Simulation summary

* clean tungsten (110) surface, reaction [C6H5N]H* + Ta(NtBu)(NMe2)3 → [C6H5N]Ta(NtBu)(NMe2)2* + HNMe2 (Ta(NtBu)(NMe2)3 = (tert-butylimido)tris(dimethylamido)tantalum) at a full inhibitor layer of aniline (bound by aniline → C6H6N* + ½ H2; 2.7 per nm²), lateral cell area: 1.48 nm²: optB88-vdW//r²SCAN+rVV10 (remark: not checked against measurements) ETS − E(separated reactants) 0.16 eV, Ea from the adsorbed state 1.34 eV, reaction energy with the products still adsorbed, referenced to the separated reactants -0.66 eV, E(separated products) − E(separated reactants) -0.61 eV
* amorphous HfO2 with 6.7 OH per nm², reaction O-[C3H9Si]* + Hf(NO3)4 → O-Hf(NO3)3* + [C3H9Si]NO3 at a full inhibitor layer of (dimethylamino)trimethylsilane (bound by SiMe3(NMe2) + H* → SiC3H9* + C2H7N; 2.5 per nm²), less one molecule per cell,, 1.19 nm² cell: optB88-vdW//r²SCAN+rVV10 (remark: not checked against measurements; one patch of a glass that a learned potential made) ETS − E(separated reactants) -0.26 eV, Ea from the adsorbed state 1.88 eV, reaction energy with the products still adsorbed, referenced to the separated reactants -0.81 eV, E(separated products) − E(separated reactants) -0.16 eV
* clean (100) surface of TiN, reaction RuO4 → RuO3* + O* at a full inhibitor layer of diethyl sulfide (bound by Et2S → C2H5S* + C2H5*; 2.2 per nm²), lateral cell area: 1.78 nm²: optB88-vdW//r²SCAN+rVV10 (remark: not checked against measurements; an unconfirmed saddle; other bonds change too) ETS − E(separated reactants) -4.86 eV, shift of the transition-state energy by the inhibitor, inhibited less uninhibited surface, each at its best site 1.21 eV
* OH-terminated amorphous SiO2 (4.1 OH nm⁻²), reaction O-[C6H15Si]* + HfCl4 → O-HfCl3* + [C6H15Si]Cl at a full inhibitor layer of (tert-butyl)(dimethylamino)dimethylsilane (bound by SiMe2(tBu)(NMe2) + H* → SiC6H15* + C2H7N; 2.1 per nm²), less one molecule per cell,, lateral cell area: 1.45 nm²: optB88-vdW//r²SCAN+rVV10 (remark: not checked against measurements; one patch of a glass that a learned potential made; the slab has a lower form) ETS − E(separated reactants) 0.82 eV, Ea from the adsorbed state 2.00 eV, reaction energy with the products still adsorbed, referenced to the separated reactants -0.46 eV, E(separated products) − E(separated reactants) 0.32 eV